## monoclinic HgCd2S2Se(010) slab [#8], 6.2 Å film
HSE06@PBE results
calculated E_g^dir: 2.195 eV

## rhombohedral InGdN2 [#166]
r²SCAN results
volume: 14.0 A^3/atom

## tetragonal Cd3SeTe2 [#119], neutral missing selenium atom, 30-atom cell, from the pure elements
PBEsol results
formation enthalpy: 2.80 eV

## tetragonal SiC3 [#115]
PBEsol results
remark: doubtful: the cell and its end members may not have kept one structure
mixing enthalpy (reference states: C and Si, both in space group Fd-3m): 403.6 meV atom⁻¹